{"compound": "unsupported (001) nanosheet comprising 6 cationic layers of t-Hf0.5Zr0.5O2 (P42/nmc)", "system": "Miller indices referred to a 3.6 × 3.6 × 5.2 Å cell, alternating Hf and Zr planes, 2 O replaced by NH per 26 Å² cell on each surface", "method": "PBEsol on r²SCAN+rVV10 geometries", "remark": "not checked against measurements; the bare film is only metastable; it may have no barrier to the lower form; only metastable", "formation energy per NH replacing one O of the pristine slab, using NH3 and producing H2O (negative if favorable) [eV]": 1.083}